Simulation summary

F-terminated amorphous HfO2 (6.7 F nm⁻²), reaction SiMe3(NMe2) → SiMe3* + NMe2* (SiMe3(NMe2) = (dimethylamino)trimethylsilane), simulation cell cross-section 1.19 nm²; r2SCAN+rVV10 (remark: one patch of a glass that a learned potential made; the slab has a lower form); Bader charge of the reacting Hf atom at the transition state: 2.67 e; Bader charge of the reacting F atom at the transition state: -0.84 e; Bader charge of the reacting Si atom at the transition state: 2.98 e; Bader charge of the reacting N atom at the transition state: -1.35 e
hydroxylated hexagonal La2O3(0001), with 10.0 OH per nm², reaction O-Hf(NMe2)3* + H2O → O-Hf(NMe2)2(OH)* + HNMe2 (co-reactant's ligand exchange; following O-H* + Hf(NMe2)4 → O-Hf(NMe2)3* + HNMe2; the grafted Hf is bonded to one O and two OH of the surface), 1.20 nm² cell; r2SCAN+rVV10 (remark: the saddle covers only a later part of the step); Bader charge of the reacting Hf atom at the transition state: 2.60 e; Bader charge of the reacting N atom at the transition state: -1.09 e; Bader charge of the reacting O atom at the transition state: -1.27 e; Bader charge of the reacting H atom at the transition state: 0.39 e